Calculated properties

Calculations on rutile TiO2 with 1 Ba for Ti and 2 Ta for Ti in 16 formula units (lowest arrangement found, stress-free, space group P1) with LDA (remark: not checked against measurements; the rutile cell is partly reconstructed; the rutile cell can't hold a distortion that may lower it) yield a calculated band gap Eg of 1.9 eV.
Calculations on [Al(N(CH3)2)2(Me-amd)] adsorbed on a (110)-oriented IrAl substrate with a mixed Al/Ir terminating layer (Me-amd: N,N'-dimethylacetamidinate) with rev-vdW-DF2 (remark: this method missed its lab check) yield an adsorbate binding energy (negative = attractive) of -2.84 eV and a formation energy relative to Al(s), CH4(g), NH3(g) and H2(g) of 3.87 eV.
Calculations on a surface Si atom (bonded to H and 2 Si, and to F of the adsorbate; 0.1 Å above the adsorbate-free surface's top heavy atom) beside reacted hexafluorobutadiene (split into C4F5 (on Si) and F (on Si)) on (2×1)-reconstructed Si(100) surface with each dimer atom capped by one H (coverage 0.85 per nm²) with r²SCAN ΔSCF on r²SCAN+rVV10 geometries (remark: its lab check passed, but had no case like this; other products may be lower) yield a Si 2p3/2 core-level binding energy (CLBE, from the surface's pre-adsorption vacuum level, aligned to one measured peak) of 105.31 eV, a binding energy offset of the silicon 2p3/2 photoemission peak from the substrate's own peak of 1.46 eV, an initial-state contribution to the substrate-referenced silicon 2p3/2 binding-energy shift of 0.76 eV and a final-state contribution to the Si 2p3/2 core-level shift relative to the substrate peak of 0.70 eV.
With optB88-vdW//rev-vdW-DF2, we obtain for SiBrI2 bound to the Si-terminated (210) face of TiSi (unit cell with b < c < a) (remark: the same calculation in rev-vdW-DF2 missed its lab check; some starts fell apart, so it may be short-lived) an E_form using HBr, SiH4, HI and H2 gases as references of -4.45 eV.
Calculations on interstitial vanadium (V, which isn't a vacancy) in diamond-cubic Ge in Fd-3m (in the lowest form on its migration path) with PBEsol (remark: the same calculation in r2SCAN missed its lab check) yield a diagonal component of the isotropic elastic dipole tensor, P11 = P22 = P33 (charge state +2, EF at VBM, positive for lattice expansion) of 5.0 eV.
With r²SCAN+rVV10//rev-vdW-DF2, we obtain for the surface reaction CH2C(CH)O(ads) + O(ads) → CH2C(C)O(ads) + OH(ads) on Pt(111) (remark: not checked against measurements) a ΔE of reaction with adsorbates at infinite separation of -0.02 eV.
Calculations on the band of the Al-N stretch of NH2 bonded to Al (mixed with the motion of the slab's own bonds; one mode per cell) at the reacting site after the step N-H* + Hf(NEtMe)4 → N-Hf(NEtMe)3* + HNEtMe on AlN(10-10) surface with each top-layer Al capped by one NH2 and each top-layer N by one H (0.9 nm² cell) with PBEsol (remark: the product may have lower forms) yield an ω_harm of 700 cm⁻¹.
With DD-RSH-CAM, we obtain for interstitial Cl in tetragonal PbTiO3 in P4mm (remark: the guest may have taken a host atom's site) a shortest Cl–Ti bond length, q = +1 of 2.43 angstrom and a shortest Cl–Ti bond length, q = -1 of 2.45 angstrom.
Calculations on the reaction O-AlEt2* + H → O-AlEt(CH2CH2)* + H2 (hydrogen abstraction by a radical; following O-H* + AlEt3 → O-AlEt2* + C2H6; the grafted Al is bonded to one O and one OH of the surface) on α-cristobalite SiO2(101) surface with 4.9 single silanol groups/nm² (1.63 nm² cell) with r²SCAN+rVV10 (remark: not checked against measurements) yield a forward barrier from the adsorbed state of 0.07 eV, a TS energy relative to isolated reactants of 0.03 eV, an E(TS) − E(adsorbed products) of 0.48 eV and an overall energy barrier including desorption (largest rise from any state to a subsequent one) of 0.07 eV.
With r²SCAN+rVV10, we obtain for single Hf atom on S-deficient freestanding monolayer 1T-HfS2, one S atom removed from the top surface (remark: not checked against measurements) an energy barrier for penetration through the sheet from above, measured from the landing site of 2.34 eV and a permeation barrier through the sheet from the lower side, relative to the adsorption site where the atom lands of 2.67 eV.
Calculations on Cu on the Ga site (Cu(Ga)) in alpha-gallium(III) nitride (charge -1, 1 unpaired electron) with PBEsol yield a nearest-neighbor Cu–N distance of 1.98 angstrom, a 2nd shortest Cu-N interatomic distance around Cu of 2.01 angstrom and a distance from Cu to each of its 3rd to 4th closest N neighbors of 2.02 angstrom.
Calculations on the reaction NH2N* → NHN* + H* on Ru(10-15) with rev-vdW-DF2 (remark: not checked against measurements) yield a ΔE of reaction with adsorbates at infinite separation of -0.84 eV.